Simulation summary

## TaNbWSe$_{2}$S$_{4}$ in Cm, #8
r2SCAN+D3(BJ)-ATM results
remark: doubtful: it includes the strain energy of another functional's geometry
enthalpy of mixing ΔH$_{mix}$ from the Cm end members TaNbWS$_{6}$ and TaNbWSe$_{6}$: 5.481 meV/atom